Simulation summary

CuBO2 [Fddd]
functional: hybrid DFT (HSE06)
calculated E_gap: 3.48 eV

Li11Zr24N36H [Pmm2], no spin
functional: DFT (r2SCAN)
calculated E_gap: 1.08 eV

cadmium zinc aluminum selenide (Cd3Zn7Al4Se15) [P1]
functional: r²SCANh
calculated E_gap: 2.85 eV

potassium palladium titanium sulfide (K16PdTi15S40) [P1]
functional: r²SCANh
calculated E_gap: 1.93 eV

strontium iridium oxide (SrIrO4) [Pbcn]
functional: hybrid DFT (HSE06)
calculated E_gap: 2.02 eV

cadmium orthoborate [R-3c]
functional: hybrid DFT (HSE06)
calculated E_gap: 3.30 eV

cesium gallium hydride (CsGaH3) [P-1]
functional: DFT (r2SCAN)
calculated E_gap: 3.71 eV

calcium copper cobalt oxide (Ca7Cu16CoO32) [P1]
functional: r²SCAN+U
calculated E_gap: 0.80 eV

ordered In0.5Ga0.5F2 [Cc]
functional: DFT (r2SCAN)
calculated E_gap: 2.25 eV

PtSnGe2As4 [I-42m]
functional: HSE06+D3
calculated E_gap: 0.00 eV

cesium nickel telluride (CsNi2Te3) [R-3m]
functional: hybrid DFT (HSE06)
calculated E_gap: 0.50 eV

thallium indium selenide (Tl2InSe3) [Ibam]
functional: r²SCAN+rVV10
calculated E_gap: 0.67 eV

La6O8(O2) [C2/m]
functional: DFT (r2SCAN)
calculated E_gap: 4.05 eV

Li3Sr5Ag2Te5F5 [P2/c]
functional: hybrid DFT (HSE06)
calculated E_gap: 3.01 eV

Bi31TcAs16S31Cl [Pm]
functional: r²SCAN+rVV10
calculated E_gap: 0.11 eV

CdBrCl [Pnma]
functional: hybrid DFT (HSE06)
calculated E_gap: 3.78 eV